Calculated properties

compound, case, method, remark, A_iso(²⁵Mg) [MHz], axial component b of the ²⁵Mg hyperfine tensor (A∥ = A_iso + 2b) [MHz]
MgO, "chromium incorporated on the magnesium sublattice, charge +2, spin 1, about C2h symmetry, nucleus: Mg with 6 O at 2.06 to 2.14 Å, 3.01 Å from the atom with the most spin, mean of 8 alike", HSE, the isotropic part lacks core polarization, -0.78, -0.20